DFT results

transition-state theory on optB88-vdW//r2SCAN+rVV10 run on bare C54-phase TiSi2(001), reaction MoO2Cl2 → MoOCl* + O* + Cl* (in which further bonds part too), A = 1.57 nm², P = 10 Pa (remark: r2SCAN+rVV10 missed its lab check on sticking probabilities; a lower path may exist; other bonds change too; the slab has a lower form; with estimated vibrations) finished: log10 of the net turnover frequency in s⁻¹ at 150 °C, neglecting competing reactions = 4.3, log10 of the net turnover frequency in s⁻¹ at 250 °C, neglecting competing reactions = 4.2, log10 of the net turnover frequency in s⁻¹ at 350 °C, neglecting competing reactions = 4.1, log10 of the net turnover frequency in s⁻¹ at 450 °C, neglecting competing reactions = 4.0
HSE06 on r2SCAN geometries run on amorphous In-Ga-Zn oxide (In:Ga:Zn = 2:1:1), In atom (neighbours O at 2.14, 2.18, 2.19, 2.20, 2.27 and 2.29 Å; nearest metal Ga at 3.02 Å; 3.91 Å from the defect) at an O vacancy (charge +1; the missing O was bonded to 2 In and 1 Ga; nearest metals In at 1.9 Å, Ga at 2.2 Å, In at 2.2 Å, Zn at 3.8 Å and In at 3.9 Å) (remark: a learned potential made the glass; this form is never the stable one in HSE06) finished: s-orbital spin population in the atom's PAW sphere = -0.001 electrons, p-projected spin density integrated over the atomic PAW sphere = -0.001 electrons, on-site d spin population (PAW sphere) = 0.000 electrons